Computed values

Within TPSS, cubic neodymium cobaltite is found to have a density of states within about 0.2 eV of the Fermi level of 1.812 states/eV per atom, a spin polarisation near the Fermi level of 87.03 % and a largest spin moment on one atom of 2.815 μB.